Relaxed structures from a DFT study of F on C's site at the Si core of the basal 90° Shockley partial in SiC (P63mc)

They can include metastable forms and reference structures, such as a clean host or a free molecule. Learned potentials proposed many of the starting structures, and made any amorphous part.

The defect in the dipole's cell (C447FSi448, charge -1), relaxed in r2SCAN:
896
Lattice="19.5304 -20.1947 -1.4829 17.7455 20.1947 1.5496 0 0 12.3107" pbc="T T T"
C 7.015 -2.983 -0.083
Si 5.338 -2.255 -0.098
C 19.112 -17.969 -0.009
Si 20.906 -17.344 -0.018
C 15.693 -15.427 0.008
C 20.989 -15.449 0.001
Si 17.464 -14.803 0.008
Si 22.779 -14.823 0.004
C 17.502 -12.908 0.022
C 22.819 -12.917 0.027
Si 15.737 -12.282 0.024
Si 21.045 -12.282 0.026
Si 26.391 -12.309 0.048
C 10.429 -10.429 0.025
C 15.738 -10.4 0.037
C 21.057 -10.385 0.04
Si 13.964 -9.786 0.037
Si 19.276 -9.757 0.042
Si 24.624 -9.738 0.049
C 8.65 -7.96 0.003
Si 10.422 -7.365 0.037
Si 6.938 -4.857 -0.032
C 33.759 -2.815 0.024
Si 31.993 -2.148 0.026
C 26.403 -10.391 0.054
C 13.943 -7.905 0.051
C 19.255 -7.859 0.056
C 24.624 -7.821 0.06
C 29.98 -7.826 0.062
Si 15.697 -7.262 0.058
Si 21.028 -7.222 0.06
Si 26.41 -7.167 0.066
C 10.414 -5.514 0.06
C 15.644 -5.377 0.078
C 20.973 -5.331 0.073
C 31.827 -5.32 0.05
C 26.408 -5.247 0.083
Si 12.14 -4.824 0.08
Si 17.392 -4.727 0.078
Si 22.745 -4.678 0.076
Si 28.226 -4.6 0.059
C 12.083 -2.938 0.125
C 17.272 -2.835 0.093
C 22.619 -2.786 0.088
C 28.288 -2.671 0.053
Si 15.476 -2.22 0.11
Si 20.787 -2.179 0.085
C 15.24 -0.334 0.134
C 20.543 -0.294 0.084
Si 18.742 0.327 0.095
Si 10.32 -2.411 0.153
Si 13.418 0.278 0.187
Si 26.461 -2.066 0.269
C 9.895 -0.577 0.449
C 8.309 -0.561 1.101
Si 7.892 -2.395 1.442
C 2.939 -0.318 1.428
Si 4.763 0.293 1.374
C 4.942 2.185 1.438
Si 6.779 2.769 1.442
Si 18.247 -17.334 1.531
C 23.661 -15.469 1.538
C 18.332 -15.441 1.544
Si 14.832 -14.784 1.549
Si 20.113 -14.811 1.543
Si 7.77 -7.358 1.536
C 7.783 -5.501 1.521
C 4.444 -2.878 1.453
Si 2.72 -2.214 1.462
C 34.9 -0.292 1.545
C 29.628 -0.191 1.459
Si 36.695 0.333 1.535
Si 31.416 0.382 1.51
C 31.59 2.271 1.542
Si 33.361 2.877 1.546
Si 28.162 2.958 1.546
C 6.822 4.678 1.497
Si 10.433 10.441 1.549
C 15.805 12.309 1.539
C 21.104 12.28 1.535
Si 17.589 12.932 1.534
Si 22.875 12.882 1.535
Si 12.249 12.975 1.541
C 17.652 14.823 1.518
C 22.913 14.76 1.514
Si 14.112 15.485 1.523
Si 19.441 15.451 1.509
C 19.565 17.348 1.481
Si 17.821 17.996 1.49
C 14.859 -12.899 1.561
C 20.155 -12.91 1.561
C 25.491 -12.941 1.58
Si 13.089 -12.287 1.561
Si 18.385 -12.283 1.564
Si 23.716 -12.289 1.57
C 13.089 -10.416 1.571
C 18.392 -10.393 1.578
C 23.729 -10.384 1.584
Si 11.314 -9.818 1.567
Si 16.615 -9.767 1.579
Si 21.946 -9.749 1.584
Si 27.295 -9.741 1.597
C 11.303 -7.954 1.576
C 16.591 -7.876 1.594
C 21.932 -7.845 1.596
C 27.303 -7.816 1.603
Si 13.055 -7.305 1.591
Si 18.354 -7.241 1.598
Si 23.712 -7.202 1.6
Si 29.09 -7.172 1.605
C 13.019 -5.429 1.615
C 18.296 -5.353 1.613
C 23.671 -5.304 1.61
C 29.113 -5.248 1.607
Si 9.544 -4.923 1.6
Si 14.752 -4.755 1.621
Si 20.055 -4.709 1.613
Si 30.942 -4.659 1.591
Si 25.456 -4.64 1.621
C 14.648 -2.862 1.648
C 19.928 -2.817 1.622
C 31.032 -2.762 1.58
Si 18.118 -2.2 1.631
Si 34.683 -2.185 1.559
Si 23.497 -2.147 1.616
Si 29.247 -2.049 1.579
C 17.897 -0.315 1.637
C 23.198 -0.262 1.607
Si 21.377 0.347 1.627
C 10.505 2.084 1.645
C 15.925 2.203 1.633
C 21.226 2.238 1.606
C 26.445 2.224 1.573
Si 12.297 2.77 1.64
Si 17.686 2.841 1.616
Si 22.961 2.903 1.61
C 12.233 4.673 1.598
C 17.606 4.729 1.593
C 22.908 4.773 1.584
C 28.171 4.826 1.555
Si 8.627 5.29 1.561
Si 14.016 5.333 1.594
Si 19.371 5.369 1.585
Si 24.67 5.4 1.568
Si 29.942 5.425 1.559
C 8.638 7.222 1.556
C 13.99 7.24 1.574
C 19.335 7.26 1.57
C 24.644 7.279 1.564
C 29.951 7.302 1.569
Si 12.204 7.867 1.568
Si 17.556 7.881 1.569
Si 22.872 7.885 1.566
Si 28.178 7.903 1.569
C 12.209 9.778 1.554
C 17.551 9.772 1.555
C 22.859 9.759 1.556
Si 15.778 10.409 1.553
Si 21.092 10.393 1.551
Si 26.399 10.369 1.562
C 9.559 -3.092 1.663
C 25.359 -2.745 1.655
Si 12.865 -2.263 1.673
Si 16.09 0.309 1.662
C 12.57 -0.379 1.754
Si 10.7 0.184 1.887
Si 26.799 0.318 1.902
Si 7.493 0.206 2.75
C 5.624 -0.361 2.883
Si 6.939 -4.857 3.045
C 7.015 -2.983 2.994
Si 5.338 -2.256 2.979
Si 2.08 0.321 2.978
Si 28.846 0.528 3.031
C 7.685 2.105 2.97
C 2.247 2.214 2.997
Si 4.059 2.828 2.986
Si 5.932 5.336 3.038
Si 22.075 15.419 3.044
C 16.909 17.362 3.035
C 19.11 -17.969 3.066
Si 20.905 -17.345 3.058
C 15.692 -15.427 3.086
C 20.988 -15.449 3.078
Si 17.464 -14.804 3.086
Si 22.779 -14.824 3.081
C 17.502 -12.908 3.1
C 22.818 -12.918 3.104
Si 15.737 -12.281 3.102
Si 21.044 -12.284 3.103
Si 26.391 -12.309 3.126
C 10.429 -10.428 3.101
C 15.738 -10.4 3.115
C 21.055 -10.388 3.118
C 26.402 -10.392 3.132
Si 13.963 -9.787 3.113
Si 19.275 -9.758 3.12
Si 24.623 -9.741 3.127
C 8.65 -7.96 3.08
C 13.943 -7.906 3.128
C 19.253 -7.861 3.134
C 24.619 -7.826 3.138
C 29.98 -7.827 3.143
Si 10.422 -7.365 3.114
Si 15.697 -7.262 3.135
Si 21.026 -7.225 3.137
Si 26.405 -7.171 3.144
C 10.414 -5.514 3.137
C 20.971 -5.333 3.149
C 31.825 -5.319 3.13
Si 28.19 -4.568 3.139
C 33.752 -2.812 3.104
C 28.176 -2.602 3.13
Si 31.982 -2.147 3.109
C 32.237 -0.262 3.068
Si 34.035 0.347 3.077
C 34.209 2.238 3.084
C 23.845 2.257 3.131
C 29.017 2.387 3.089
Si 9.542 2.693 3.137
Si 20.338 2.856 3.146
Si 25.579 2.899 3.11
Si 30.767 2.932 3.089
C 9.527 4.628 3.117
C 14.929 4.711 3.137
C 20.265 4.742 3.125
C 25.549 4.784 3.098
C 30.815 4.809 3.097
Si 11.318 5.299 3.129
Si 16.703 5.356 3.129
Si 22.023 5.387 3.121
Si 27.301 5.432 3.098
C 11.31 7.222 3.109
C 16.668 7.254 3.111
C 21.991 7.27 3.107
C 27.294 7.303 3.104
Si 9.532 7.869 3.096
Si 14.883 7.874 3.11
Si 20.218 7.885 3.106
Si 25.522 7.894 3.102
C 9.54 9.791 3.088
C 14.884 9.773 3.095
C 20.208 9.768 3.093
C 25.513 9.76 3.099
Si 13.107 10.418 3.092
Si 18.44 10.404 3.09
Si 23.742 10.377 3.093
C 13.132 12.327 3.082
C 18.462 12.299 3.075
C 23.743 12.253 3.078
Si 14.925 12.946 3.077
Si 20.238 12.916 3.071
C 14.986 14.84 3.064
C 20.295 14.805 3.051
Si 16.787 15.466 3.055
C 15.645 -5.377 3.155
C 26.389 -5.253 3.156
Si 12.14 -4.824 3.158
Si 17.392 -4.728 3.156
Si 22.743 -4.684 3.15
C 12.083 -2.938 3.203
C 17.272 -2.835 3.171
C 22.621 -2.788 3.154
Si 10.32 -2.411 3.23
Si 15.477 -2.22 3.187
Si 20.789 -2.183 3.16
Si 26.201 -2.085 3.214
C 15.242 -0.335 3.212
C 20.542 -0.301 3.159
Si 18.745 0.325 3.17
Si 24.005 0.368 3.18
C 13.236 2.17 3.19
C 18.587 2.218 3.155
Si 15.009 2.819 3.169
C 25.737 -0.265 3.287
Si 13.418 0.277 3.265
C 9.895 -0.577 3.526
C 8.309 -0.561 4.179
C 4.444 -2.878 4.53
Si 7.892 -2.395 4.519
Si 2.721 -2.214 4.539
C 2.94 -0.318 4.505
Si 4.763 0.293 4.452
C 4.942 2.185 4.515
Si 6.779 2.769 4.52
Si 18.25 -17.334 4.608
C 23.66 -15.469 4.616
C 18.334 -15.441 4.621
Si 14.831 -14.786 4.627
Si 20.113 -14.811 4.621
C 14.859 -12.899 4.639
C 20.155 -12.911 4.639
Si 13.091 -12.282 4.639
Si 18.386 -12.283 4.641
Si 23.715 -12.29 4.648
C 13.089 -10.412 4.649
Si 11.314 -9.817 4.644
Si 7.77 -7.358 4.614
C 7.783 -5.5 4.598
Si 34.679 -2.185 4.636
C 34.887 -0.291 4.616
C 29.628 -0.19 4.598
Si 36.688 0.333 4.609
Si 31.405 0.379 4.614
C 31.591 2.27 4.626
Si 33.359 2.876 4.627
Si 28.159 2.985 4.636
C 6.821 4.678 4.575
C 28.176 4.847 4.637
Si 8.627 5.29 4.639
Si 24.667 5.405 4.64
Si 29.944 5.432 4.639
C 8.637 7.222 4.634
C 19.335 7.26 4.647
C 24.643 7.283 4.638
C 29.954 7.307 4.648
Si 12.204 7.867 4.646
Si 17.556 7.881 4.647
Si 22.871 7.887 4.642
Si 28.179 7.904 4.645
C 12.209 9.778 4.632
C 17.551 9.772 4.632
C 22.859 9.761 4.633
Si 10.433 10.441 4.628
Si 15.778 10.409 4.631
Si 21.092 10.394 4.629
Si 26.399 10.368 4.638
C 15.805 12.309 4.617
C 21.104 12.281 4.613
Si 17.589 12.932 4.612
Si 22.875 12.882 4.612
Si 12.248 12.976 4.621
C 17.652 14.824 4.595
C 22.913 14.76 4.591
Si 14.109 15.487 4.602
Si 19.441 15.451 4.586
C 19.564 17.348 4.559
Si 17.82 17.996 4.568
C 18.019 19.891 4.552
C 25.491 -12.941 4.658
C 18.392 -10.393 4.655
C 23.728 -10.385 4.662
Si 16.615 -9.767 4.656
Si 21.944 -9.751 4.661
Si 27.294 -9.74 4.675
C 11.303 -7.953 4.653
C 16.59 -7.876 4.672
C 21.929 -7.848 4.674
C 27.3 -7.814 4.682
Si 13.055 -7.304 4.668
Si 18.354 -7.242 4.675
Si 23.708 -7.205 4.678
Si 29.085 -7.163 4.68
C 13.02 -5.429 4.693
C 18.296 -5.354 4.691
C 23.662 -5.31 4.69
C 29.099 -5.232 4.678
Si 9.545 -4.923 4.677
Si 14.752 -4.755 4.699
Si 20.055 -4.71 4.691
Si 30.932 -4.655 4.666
Si 25.445 -4.648 4.704
C 9.559 -3.092 4.741
C 14.649 -2.862 4.726
C 19.93 -2.818 4.7
C 25.331 -2.768 4.734
C 31.008 -2.76 4.651
Si 18.121 -2.2 4.708
Si 23.474 -2.147 4.706
Si 29.209 -2.034 4.653
C 17.9 -0.315 4.714
C 23.142 -0.278 4.697
Si 16.091 0.309 4.739
Si 21.376 0.34 4.699
C 10.505 2.084 4.723
C 15.925 2.203 4.71
C 21.228 2.233 4.682
C 26.417 2.362 4.666
Si 12.297 2.77 4.717
Si 17.687 2.84 4.694
Si 22.974 2.875 4.673
C 12.233 4.673 4.676
C 17.606 4.729 4.67
C 22.912 4.76 4.655
Si 14.016 5.333 4.671
Si 19.372 5.368 4.662
C 13.99 7.24 4.651
Si 12.866 -2.263 4.75
C 12.57 -0.38 4.831
Si 26.581 0.488 4.815
Si 10.701 0.184 4.965
Si 7.493 0.206 5.828
C 5.624 -0.361 5.961
C 7.685 2.105 6.048
C 19.113 -17.969 6.144
Si 20.906 -17.344 6.136
Si 6.939 -4.857 6.123
C 7.015 -2.983 6.072
Si 5.338 -2.256 6.057
Si 2.079 0.322 6.053
Si 28.726 0.513 6.146
C 2.247 2.214 6.074
Si 4.059 2.828 6.063
Si 5.932 5.336 6.116
Si 20.238 12.917 6.148
C 14.985 14.84 6.141
C 20.296 14.806 6.128
Si 22.076 15.419 6.122
Si 16.786 15.466 6.132
C 16.907 17.363 6.113
C 15.697 -15.425 6.163
C 20.989 -15.449 6.156
Si 17.467 -14.802 6.163
Si 22.779 -14.823 6.159
C 17.504 -12.907 6.178
C 22.819 -12.917 6.183
Si 15.739 -12.279 6.179
Si 21.045 -12.283 6.182
Si 26.391 -12.308 6.204
C 10.429 -10.423 6.18
C 15.739 -10.398 6.192
C 21.055 -10.388 6.197
C 26.402 -10.39 6.211
Si 13.964 -9.785 6.191
Si 19.275 -9.758 6.198
Si 24.622 -9.74 6.205
C 8.649 -7.96 6.158
C 13.943 -7.904 6.206
C 19.252 -7.861 6.212
C 24.619 -7.824 6.216
C 29.977 -7.822 6.218
Si 10.422 -7.365 6.191
Si 15.698 -7.261 6.213
Si 21.025 -7.226 6.215
Si 26.404 -7.168 6.223
C 10.414 -5.514 6.215
C 15.645 -5.377 6.233
C 20.968 -5.336 6.228
C 26.388 -5.253 6.236
C 31.822 -5.318 6.204
Si 12.14 -4.824 6.236
Si 17.393 -4.728 6.234
Si 22.739 -4.686 6.233
Si 28.183 -4.557 6.216
C 17.275 -2.835 6.249
C 22.611 -2.794 6.246
C 33.748 -2.812 6.179
C 28.169 -2.584 6.209
Si 20.786 -2.181 6.242
Si 31.975 -2.147 6.181
C 20.537 -0.3 6.241
C 32.248 -0.264 6.153
Si 18.744 0.325 6.25
Si 34.04 0.347 6.156
Si 23.968 0.367 6.241
C 18.587 2.218 6.233
C 34.216 2.238 6.161
C 23.841 2.263 6.212
C 28.999 2.378 6.167
Si 9.542 2.693 6.215
Si 15.008 2.819 6.246
Si 20.341 2.855 6.22
Si 30.757 2.922 6.167
Si 25.56 2.956 6.196
C 9.526 4.628 6.195
C 14.928 4.711 6.214
C 20.266 4.741 6.202
C 25.539 4.824 6.186
C 30.812 4.805 6.176
Si 11.318 5.299 6.207
Si 16.703 5.356 6.206
Si 22.026 5.382 6.193
Si 27.3 5.449 6.177
C 11.31 7.222 6.187
C 16.668 7.254 6.188
C 21.993 7.268 6.182
C 27.294 7.315 6.183
Si 9.531 7.869 6.174
Si 14.883 7.875 6.187
Si 20.219 7.884 6.182
Si 25.52 7.899 6.179
C 9.539 9.791 6.166
C 14.883 9.773 6.172
C 20.208 9.767 6.17
C 25.511 9.763 6.176
Si 13.107 10.419 6.169
Si 18.44 10.404 6.168
Si 23.741 10.38 6.17
C 13.133 12.328 6.16
C 18.462 12.299 6.152
C 23.742 12.255 6.155
Si 14.925 12.946 6.154
C 12.083 -2.938 6.28
Si 10.32 -2.411 6.308
Si 15.478 -2.22 6.265
Si 26.196 -2.056 6.258
C 15.241 -0.335 6.288
C 25.687 -0.24 6.27
Si 13.418 0.277 6.341
C 13.236 2.17 6.267
C 9.895 -0.577 6.604
C 8.309 -0.561 7.257
Si 4.763 0.293 7.529
C 4.444 -2.877 7.608
Si 7.892 -2.395 7.597
Si 2.72 -2.214 7.617
C 2.938 -0.318 7.582
C 4.942 2.185 7.593
Si 6.779 2.769 7.597
C 19.564 17.348 7.636
Si 17.821 17.996 7.644
C 18.017 19.892 7.625
Si 18.253 -17.332 7.687
C 23.661 -15.468 7.693
C 18.335 -15.439 7.7
Si 14.841 -14.775 7.704
Si 20.114 -14.81 7.699
C 14.863 -12.892 7.716
C 20.156 -12.909 7.718
C 25.491 -12.941 7.735
Si 13.093 -12.279 7.716
Si 18.386 -12.282 7.72
Si 23.715 -12.289 7.727
C 13.09 -10.41 7.727
C 18.392 -10.392 7.734
C 23.729 -10.382 7.741
Si 11.314 -9.816 7.723
Si 16.615 -9.766 7.735
Si 21.946 -9.748 7.739
C 11.303 -7.952 7.732
Si 7.769 -7.357 7.692
Si 13.055 -7.304 7.747
C 7.783 -5.5 7.676
Si 30.934 -4.653 7.742
C 31.013 -2.758 7.728
Si 34.683 -2.185 7.71
Si 29.216 -2.025 7.733
C 34.899 -0.292 7.691
C 29.65 -0.184 7.678
Si 36.694 0.333 7.685
Si 31.425 0.381 7.696
Si 26.606 0.508 7.708
C 31.603 2.273 7.7
C 26.419 2.388 7.729
Si 22.971 2.881 7.746
Si 33.368 2.878 7.702
Si 28.164 3.002 7.705
C 6.821 4.678 7.652
C 17.605 4.729 7.747
C 22.91 4.766 7.734
C 28.177 4.862 7.715
Si 8.626 5.29 7.716
Si 14.016 5.333 7.749
Si 19.371 5.369 7.738
Si 24.66 5.426 7.723
Si 29.948 5.44 7.716
C 8.637 7.222 7.712
C 13.99 7.241 7.729
C 19.336 7.261 7.724
C 24.639 7.298 7.72
C 29.955 7.314 7.726
Si 12.203 7.867 7.724
Si 17.557 7.882 7.724
Si 22.869 7.893 7.719
Si 28.18 7.91 7.722
C 12.208 9.779 7.71
C 17.551 9.772 7.71
C 22.857 9.765 7.71
Si 10.431 10.444 7.705
Si 15.778 10.409 7.708
Si 21.091 10.396 7.706
Si 26.398 10.369 7.717
C 15.805 12.309 7.694
C 21.103 12.282 7.69
Si 17.589 12.932 7.689
Si 22.875 12.883 7.69
Si 12.247 12.978 7.696
C 17.653 14.824 7.672
C 22.913 14.76 7.669
Si 14.107 15.487 7.678
Si 19.442 15.451 7.663
Si 27.294 -9.737 7.754
C 16.59 -7.876 7.75
C 21.932 -7.845 7.752
C 27.3 -7.808 7.762
Si 18.355 -7.241 7.754
Si 23.711 -7.199 7.757
Si 29.085 -7.16 7.756
C 13.02 -5.429 7.771
C 18.297 -5.353 7.77
C 23.668 -5.303 7.77
C 29.1 -5.227 7.753
Si 9.545 -4.923 7.755
Si 14.752 -4.755 7.776
Si 20.057 -4.709 7.77
Si 25.45 -4.631 7.779
C 9.559 -3.092 7.818
C 14.649 -2.861 7.803
C 19.931 -2.818 7.783
C 25.344 -2.744 7.808
Si 12.866 -2.263 7.828
Si 18.12 -2.199 7.788
Si 23.481 -2.14 7.785
C 17.892 -0.315 7.791
C 23.152 -0.272 7.788
Si 16.088 0.309 7.816
Si 21.377 0.342 7.778
C 10.505 2.084 7.801
C 15.923 2.203 7.787
C 21.227 2.236 7.761
Si 12.297 2.77 7.795
Si 17.685 2.84 7.769
C 12.233 4.673 7.754
C 12.57 -0.379 7.909
Si 10.701 0.184 8.043
Si 7.493 0.206 8.905
C 5.623 -0.361 9.038
C 7.015 -2.983 9.149
Si 5.338 -2.255 9.135
Si 2.08 0.322 9.131
C 7.685 2.105 9.126
Si 4.059 2.828 9.141
C 19.114 -17.969 9.223
Si 20.907 -17.344 9.214
C 15.698 -15.424 9.242
C 20.99 -15.448 9.234
Si 17.467 -14.801 9.242
Si 22.78 -14.823 9.237
C 8.65 -7.959 9.237
Si 6.939 -4.857 9.201
C 32.28 -0.265 9.229
Si 34.058 0.346 9.233
Si 28.885 0.562 9.221
C 2.248 2.214 9.152
C 34.22 2.24 9.24
C 29.046 2.427 9.232
Si 30.79 2.951 9.237
Si 5.932 5.336 9.193
C 9.538 9.792 9.242
C 14.884 9.773 9.249
C 20.208 9.769 9.248
Si 13.107 10.418 9.246
Si 18.439 10.405 9.246
Si 23.74 10.38 9.248
C 13.133 12.327 9.235
C 18.461 12.299 9.23
C 23.742 12.255 9.233
Si 14.925 12.945 9.23
Si 20.238 12.917 9.226
C 14.986 14.839 9.216
C 20.295 14.806 9.206
Si 22.075 15.42 9.2
Si 16.787 15.466 9.209
C 16.909 17.362 9.188
C 17.504 -12.906 9.256
C 22.819 -12.917 9.26
Si 15.738 -12.279 9.259
Si 21.045 -12.281 9.26
Si 26.391 -12.308 9.281
C 10.429 -10.425 9.259
C 15.739 -10.398 9.272
C 21.057 -10.384 9.276
C 26.402 -10.39 9.288
Si 13.964 -9.785 9.271
Si 19.276 -9.756 9.276
Si 24.624 -9.736 9.284
C 13.943 -7.905 9.284
C 19.256 -7.859 9.29
C 24.622 -7.817 9.295
C 29.981 -7.827 9.291
Si 10.422 -7.365 9.27
Si 15.698 -7.261 9.292
Si 21.029 -7.221 9.293
Si 26.405 -7.155 9.305
C 10.414 -5.514 9.293
C 15.645 -5.377 9.311
C 20.976 -5.329 9.308
C 31.827 -5.321 9.277
C 26.391 -5.227 9.321
Si 12.14 -4.824 9.313
Si 17.393 -4.727 9.311
Si 22.75 -4.675 9.314
Si 28.193 -4.557 9.294
C 17.272 -2.834 9.327
C 22.633 -2.783 9.335
C 33.759 -2.815 9.254
C 28.189 -2.583 9.289
Si 15.477 -2.219 9.343
Si 20.791 -2.18 9.322
Si 31.992 -2.147 9.254
Si 26.233 -2.04 9.335
C 20.521 -0.301 9.309
C 25.778 -0.217 9.29
Si 18.734 0.326 9.323
Si 24.011 0.386 9.306
C 13.236 2.17 9.345
C 18.583 2.219 9.309
C 23.848 2.277 9.29
Si 9.542 2.693 9.293
Si 15.009 2.819 9.324
Si 20.334 2.86 9.292
Si 25.563 2.972 9.253
C 9.526 4.628 9.273
C 14.929 4.711 9.292
C 20.264 4.745 9.278
C 25.539 4.835 9.261
C 30.827 4.825 9.253
Si 11.318 5.299 9.284
Si 16.703 5.356 9.284
Si 22.022 5.391 9.267
Si 27.3 5.46 9.252
C 11.31 7.222 9.264
C 16.669 7.254 9.266
C 21.992 7.273 9.26
C 27.294 7.322 9.26
Si 9.531 7.87 9.251
Si 14.883 7.874 9.265
Si 20.217 7.886 9.26
Si 25.519 7.901 9.261
C 25.511 9.765 9.257
C 12.083 -2.938 9.358
Si 10.32 -2.411 9.386
C 15.241 -0.334 9.367
Si 13.418 0.278 9.42
C 9.895 -0.577 9.682
C 8.309 -0.561 10.334
Si 26.918 0.606 10.502
Si 4.763 0.293 10.607
C 4.444 -2.878 10.686
Si 7.892 -2.395 10.675
Si 2.72 -2.214 10.695
C 2.938 -0.318 10.66
C 29.723 -0.204 10.739
C 4.942 2.185 10.671
Si 6.779 2.769 10.675
C 6.821 4.679 10.73
C 17.652 14.823 10.75
C 22.913 14.76 10.747
Si 19.442 15.451 10.741
C 19.565 17.348 10.713
Si 17.821 17.996 10.722
C 18.02 19.892 10.704
Si 18.253 -17.333 10.766
C 23.661 -15.468 10.771
C 18.335 -15.44 10.778
Si 14.831 -14.787 10.782
Si 20.114 -14.81 10.777
C 14.857 -12.9 10.794
C 20.156 -12.91 10.795
C 25.491 -12.941 10.813
Si 13.09 -12.282 10.796
Si 18.386 -12.282 10.797
Si 23.716 -12.288 10.804
C 13.089 -10.413 10.807
C 18.392 -10.392 10.812
C 23.73 -10.382 10.818
Si 11.314 -9.817 10.801
Si 16.615 -9.766 10.813
Si 21.949 -9.744 10.817
Si 27.295 -9.739 10.829
C 11.303 -7.953 10.809
C 16.591 -7.875 10.828
C 21.939 -7.836 10.83
C 27.303 -7.812 10.835
Si 7.77 -7.358 10.769
Si 13.055 -7.304 10.825
Si 18.355 -7.24 10.831
Si 23.722 -7.186 10.835
Si 29.091 -7.171 10.828
C 7.783 -5.5 10.754
C 13.019 -5.429 10.848
C 18.297 -5.352 10.847
C 29.114 -5.248 10.821
Si 9.544 -4.923 10.833
Si 20.056 -4.708 10.847
Si 30.945 -4.663 10.817
C 31.039 -2.77 10.799
Si 34.686 -2.185 10.789
Si 29.262 -2.049 10.796
C 23.128 -0.255 10.834
C 34.905 -0.292 10.773
Si 21.348 0.348 10.831
Si 36.697 0.333 10.765
Si 31.464 0.38 10.769
C 21.219 2.242 10.832
C 31.606 2.275 10.778
C 26.45 2.385 10.765
Si 17.686 2.841 10.848
Si 22.955 2.909 10.807
Si 33.371 2.881 10.781
Si 28.185 3.036 10.769
C 12.233 4.673 10.831
C 17.606 4.729 10.825
C 22.906 4.779 10.807
C 28.183 4.878 10.789
Si 8.626 5.29 10.794
Si 14.016 5.333 10.827
Si 19.371 5.369 10.816
Si 24.667 5.409 10.809
Si 29.954 5.447 10.791
C 8.637 7.223 10.789
C 13.99 7.24 10.806
C 19.336 7.261 10.802
C 24.644 7.286 10.805
C 29.957 7.317 10.803
Si 12.204 7.867 10.801
Si 17.556 7.882 10.802
Si 22.871 7.888 10.799
Si 28.179 7.907 10.803
C 12.209 9.778 10.787
C 17.551 9.772 10.788
C 22.858 9.761 10.789
Si 10.433 10.442 10.78
Si 15.778 10.409 10.786
Si 21.091 10.394 10.784
Si 26.399 10.37 10.795
C 15.805 12.309 10.771
C 21.103 12.281 10.768
Si 17.589 12.932 10.766
Si 22.875 12.883 10.768
Si 12.249 12.976 10.771
Si 14.111 15.485 10.754
C 23.689 -5.276 10.851
Si 14.752 -4.755 10.854
Si 25.478 -4.584 10.881
C 9.559 -3.092 10.896
C 14.648 -2.861 10.881
C 19.929 -2.815 10.859
Si 12.865 -2.263 10.906
Si 18.119 -2.199 10.865
Si 23.505 -2.122 10.881
C 17.896 -0.314 10.872
Si 16.089 0.309 10.896
C 10.505 2.084 10.878
C 15.924 2.203 10.866
Si 12.297 2.77 10.873
C 25.424 -2.633 10.954
C 12.57 -0.379 10.987
Si 10.7 0.184 11.12
Si 7.493 0.206 11.983
C 5.623 -0.361 12.116
F 25.346 0.079 12.159
Si 2.08 0.321 12.211
Si 28.782 0.491 12.181
C 7.685 2.105 12.203
C 2.248 2.214 12.231
Si 4.059 2.828 12.219
C 32.284 -0.266 12.311
Si 34.061 0.346 12.316
C 34.219 2.239 12.319
C 28.997 2.363 12.299
Si 25.595 2.878 12.346
Si 30.761 2.92 12.314
C 25.551 4.771 12.345
C 30.81 4.802 12.328
Si 5.932 5.336 12.271
Si 27.299 5.44 12.336
C 11.31 7.222 12.342
C 16.668 7.254 12.344
C 21.991 7.27 12.34
C 27.292 7.308 12.341
Si 9.531 7.87 12.329
Si 14.883 7.874 12.343
Si 20.217 7.885 12.339
Si 25.521 7.898 12.339
C 9.54 9.792 12.32
C 14.884 9.773 12.327
C 20.208 9.768 12.326
C 25.512 9.763 12.334
Si 13.107 10.418 12.324
Si 18.44 10.404 12.324
Si 23.741 10.378 12.326
C 13.133 12.328 12.313
C 18.461 12.299 12.308
C 23.742 12.253 12.311
Si 14.925 12.945 12.309
Si 20.238 12.916 12.304
C 14.986 14.839 12.295
C 20.295 14.805 12.284
Si 22.075 15.419 12.278
Si 16.787 15.465 12.287
C 16.911 17.361 12.267
Si 23.781 0.496 12.355
C 13.236 2.17 12.423
C 18.586 2.219 12.389
C 23.81 2.32 12.361
Si 9.542 2.693 12.37
Si 15.009 2.819 12.402
Si 20.337 2.859 12.375
C 9.527 4.628 12.35
C 14.929 4.711 12.37
C 20.265 4.743 12.358
Si 11.318 5.299 12.362
Si 16.703 5.356 12.362
Si 22.022 5.387 12.351
C 18.02 19.892 13.785
